O vacancy with 2 neighboring O replaced by 2 N, near the a-SiO$_{2}$/a-InGaZnO$_{4}$ interface, 1.6 Å into the a-SiO$_{2}$ from interface 1 by r2SCAN meta-GGA (remark: one site in one model; includes a wider rearrangement of the stack; an unsure charge correction; the same calculation in HSE06 missed its lab check) => transition level above valence band of amorphous InGaZnO4 (+4/+3) 0.39 eV